According to r2SCAN + T-matrix and Boltzmann transport, interstitial Mg in 4H-SiC (space group P63mc) (4H polytype, charge +2, no free-carrier scattering, 1e20 defects/cm³) (remark: this method missed its lab check on dopants that give free carriers; the defect's scattering is probably a little low) has an average phonon-defect scattering rate at 2 THz of 0.11 ns⁻¹, an average phonon-defect scattering rate at 3 THz of 0.58 ns⁻¹, an average phonon-defect scattering rate at 4 THz of 2.0 ns⁻¹, an average phonon-defect scattering rate at 6 THz of 14 ns⁻¹, an average phonon-defect scattering rate at 8 THz of 110 ns⁻¹ and an average phonon-defect scattering rate at 12 THz of 160 ns⁻¹. According to r2SCAN meta-GGA, Si dangling bond back-bonded to two N and one O near the Si2N2O/Si(001) interface (3.5 Å into the amorphous Si2N2O from interface 1, Fermi level at the VBM of Si, against H2 molecules) (remark: one site in one model; not checked against measurements) has an E_form(q = +1) with respect to the H-passivated site of 2.57 eV, an E_form(q = 0) with respect to the H-passivated site of 1.75 eV and an E_form(q = -1) with respect to the H-passivated site of 2.87 eV. At the r2SCAN meta-GGA level, Ta at the Σ13 (510) symmetric tilt grain boundary about [001] in bcc Mo (one solute atom per 0.76 nm²) (remark: only its sign was checked against measurements) shows a free-surface minus interface segregation energy per solute atom (Rice-Wang, negative = embrittling), with the solute at its as-cleaved surface site of 0.64 eV and a change in work of separation per unit area (solute left in its as-cleaved position) of 0.14 J/m^2. According to rev-vdW-DF2, NH adsorbed on Co/Si-terminated CoSi2(110) (1.21 nm² cell) (remark: not checked against measurements; the surface itself rearranges; at best metastable in rev-vdW-DF2) has a mean energy of formation per adsorbate from NH3(g) and H2(g) at 12.4 per nm² of -0.24 eV.